Calculated properties

W2MnB2 (P4/mbm), O_{i}×, 30-atom simulation cell
functional: r2SCAN
remark: not the ground state
DOS near EF (about ±0.4 eV): 0.389 states/eV per atom
spin polarisation of the electronic states near the Fermi level: -6.55 %
total magnetization of the cell: 12.87 Bohr magnetons
largest on-site spin moment: 2.364 Bohr magnetons

ordered Cd0.4Zn0.6O (R-3m)
functional: PBEsol
DOS near EF (about ±0.4 eV): 0.206 states/eV per atom